When the gas-phase reaction between CuCl and SiHCl yielding the insertion product Cu(SiHCl$_{2}$) is calculated with r²SCAN-D4//ωB97X-D3(BJ) (remark: the same calculation in ωB97M-V missed its lab check on transition metals' reaction enthalpies), the reaction enthalpy at 298 K is -254.1 kJ/mol.
We ran r²SCAN ΔSCF on an In atom (neighbours O at 2.05, 2.12, 2.14, 2.18 and 2.24 Å; nearest metal Zn at 2.93 Å) in In-Zn-O in the amorphous phase (In:Zn at. ratio 1:3) (pristine structure from quench run 6) (remark: not checked against measurements; a learned potential made the glass) and found that its core-level In 3d binding-energy shift (relative to its element's mean in the defect-free film) is -0.03 eV.
We ran PBEsol ΔSCF on r²SCAN+rVV10 geometries on an O atom (in NO2; bonded to N, and to Cu of the surface; one of 2 alike) of reacted HNO3 (split into NO2 (on Cu) and OH (on Cu)) on bare Cu(111) (coverage 1.14 per nm²) (remark: not checked against measurements; other products may be lower) and found that its core-level O 1s binding-energy shift (relative to O bonded to N in gaseous HNO3, after adding the adsorbate-free surface's work function) is -3.96 eV.
When H interstitial within a freestanding 1T-ZrSe$_{2}$ monolayer is calculated with rev-vdW-DF2 (remark: the same atoms are lower as another defect; such values missed their lab check), the transition level above valence band (+1/-1) is 0.02 eV, the transition level below conduction band (+1/-1) is 0.44 eV and the transition level relative to the vacuum level (+1/-1) is -5.75 eV.
When the tetragonal polymorph of HfO$_{2}$ (P42/nmc) with 6.25% of its cation sites taken by Mg and 12.5% by Nb (stress-free, Hf$_{26}$Nb$_{4}$Mg$_{2}$O$_{64}$ SQS supercell, one configuration) is calculated with DFT-LDA (remark: the same calculation in r2SCAN+rVV10 missed its lab check; the tetragonal cell is distorted, and is tetragonal only on average), the energy relative to the polar Pca21 phase is 46.9 meV per formula unit.
We ran r²SCAN molecular dynamics on the recoil ejection of HfCl(OH2) from the surface of amorphous HfO2 with 6.7 OH per nm², then modified (added HCl: 3.3 per nm²) (kick along the outward normal to the group fragment of 1 Hf, 1 Cl, 1 O and 2 H as a whole, which has 5 Hf-O bonds to the surface and whose Hf lies 2.37 Å below the highest atom, 1.19 nm² cell at 0 K) (remark: not checked against measurements; may be off, as the trajectory didn't conserve energy well; a learned potential made the glass; the threshold for a recoil of one of its atoms alone could be quite different) and found that its threshold recoil energy (at which the Hf leaves as HfCl(OH)3) is 11.1 eV.
When an O atom (bonded to 2 In and 1 Zn; 2.70 Å from the defect) at an O vacancy (charge +2; the missing O was bonded to 1 In, 1 Ga and 1 Zn; nearest metals Zn at 1.8 Å, Ga at 2.0 Å, In at 2.6 Å, In at 3.3 Å and In at 3.4 Å) in amorphous InGaZnO_x (In/Ga/Zn molar ratio 3/1/2) is calculated with HSE06 on r²SCAN geometries (remark: such values missed their lab check; a learned potential made the glass; the structure isn't a minimum in HSE06), the quadrupole coupling C_Q of ¹⁷O is 5.51 MHz.
We ran harmonic transition-state theory on optB88-vdW//rev-vdW-DF2 on the reaction HI* → H* + I* on Ru(0001) precovered with 2.9 tmm per nm² (1.02 nm² cell, tmm: trimethylenemethane) (remark: the same calculation in rev-vdW-DF2 missed its lab check on clean surfaces' barriers) and found that its log10 of the forward rate constant in s⁻¹ (200 °C) is 8.4, its log10 of the forward rate constant in s⁻¹ (300 °C) is 8.9, its log10 of the forward rate constant in s⁻¹ (400 °C) is 9.3 and its log10 of the backward rate constant in s⁻¹ (300 °C, per site at unit coverages) is -7.5.
We ran LAK on r²SCAN geometries on an O atom (bonded to 1 Ga and 3 Zn; 3.93 Å from the defect) at an O vacancy holding two H (charge +2; as one H on metal and a hydroxyl; the missing O was bonded to 1 Ga and 3 Zn; nearest metals Zn at 1.7 Å, Zn at 2.0 Å, Zn at 2.9 Å, Ga at 3.0 Å and Zn at 3.1 Å) in Ga-Zn-O in the amorphous phase (Ga:Zn at. ratio 1:2) (remark: such values missed their lab check; a learned potential made the glass; includes a lasting rearrangement of the glass) and found that its quadrupole coupling C_Q of ¹⁷O is -2.69 MHz.
When Y on Ge's site next to interstitial H in α-quartz GeO2 (P3121) (charge 0, C1 symmetry, local vibrational mode: the 2nd highest of 4, a bend or wag of H across its bond to O) is calculated with DFT (r2SCAN), the isotope shift of the harmonic wavenumber (¹⁸O in place of ¹⁶O at an O 0.98 Å from the defect's H) is -4.4 cm-1.
When rhenium cluster containing 6 atoms on alpha-cristobalite SiO$_{2}$(101), single silanol density 4.9 per nm² (best structure from the search, no reaction with the substrate) is calculated with DFT (PBEsol) (remark: the same calculation in r2SCAN+rVV10 missed its lab check; may include a change of the surface itself; rests on an intact structure that is metastable against reacting with the surface; a cluster reacted with the surface in this method), the binding energy per atom against isolated adatoms (positive if bound) is 5.01 eV, the energy to detach one atom as an isolated adatom is 8.40 eV, the energy per atom relative to the bulk metal is 3.43 eV, the binding energy per atom against free atoms (positive if bound) is 5.36 eV, the energy to split into adsorbed clusters of 4 and 2 atoms is 8.46 eV and the energy to split into adsorbed clusters of 3 and 3 atoms is 10.16 eV.
When a shorted capacitor of polar (Pca21) ZrO2 (001) between Co-ended CoSi2(001) electrodes (8 cation planes thick, fluorite-type CoSi2 strained to fit the film, abrupt single-domain model, polarization counted from cubic fluorite) is calculated with RPBE on r²SCAN+rVV10 geometries (remark: the same calculation in HSE06 missed its lab check), the electron barrier (interface that the polarization points away from) is 1.13 eV, the electron barrier (interface that the polarization points toward) is 2.57 eV and the hole barrier (interface that the polarization points toward) is 1.39 eV.